We ran SCAN+rVV10 on CaPdNi3B (P6/mmm) and found that its DOS within ~0.4 eV of EF is 0.559 states/eV per atom. When the point defect Al_Mg in Mg2TiIn3S8 (magnesium titanium indium sulfide) (R-3m) (on 1 of 4 sublattice sites) is calculated with PBEsol, the lattice parameter along the a axis is 7.511 angstrom, the length of lattice vector c is 18.36 angstrom, the avg. dopant–NN distance (4 neighbors) is 2.327 angstrom and the change in average atomic volume is -1.115 %. We ran mBEEF on the point defect Pt_Pd (site 1 of 2) in Fe2CoPd intermetallic (P4/mmm) (Pt doping level: 16.7%) and found that its DOS within ~0.4 eV of EF is 0.576 states/eV per atom, its spin polarisation of the electronic states near the Fermi level is -57.73 %, its M_tot per cell is 49.17 Bohr magnetons and its largest atomic spin magnetic moment is 3.227 Bohr magnetons. We ran r²SCAN on a (1 1 0)-oriented surface of K2NaCrF6 (potassium sodium chromium fluoride) (Fm-3m) (slab thickness = 11.7 Å) and found that its net magnetization is 0.3 μB per atom.